At the vdW-DF-cx level, a (110)-oriented intermetallic MnFePtNi3 surface (P4mm) (7.4 Å thick film) shows a net magnetic moment μ of 1.41 μB per atom.

At the HSE06 level, the (100) surface of VZnGa2 (I-4m2) (9.1 Å film) shows a net magnetic moment μ of 0.45 μB per atom.

At the r²SCAN+SOC level, D019 Co3Pt (P63/mmc) shows a net magnetic moment μ of 1.50 μB per atom.

At the r²SCAN+rVV10 level, SrRuFeO6 (strontium ruthenium iron oxide) (P312) shows a net magnetic moment μ of 0.67 μB per atom.

According to HISS, the (001) face of MnSi2 (manganese silicide) (I4/mmm) (3.7 Å thick film) has a net magnetic moment μ of 1.16 μB per atom.

At the PBEsol level, the (110) face of MoGaO4 (molybdenum gallium oxide) (I41md) (6.9 Å thick film) shows a net magnetic moment μ of 0.08 μB per atom.

At the HSEsol level, Fe4Pt3Ni (P4/mmm) shows a net magnetic moment μ of 1.85 μB per atom.

At the vdW-DF2 level, a (110)-oriented intermetallic Hf5Co4Pd surface (P4/mmm) (8.8 Å thick film) shows a net magnetic moment μ of 0.09 μB per atom.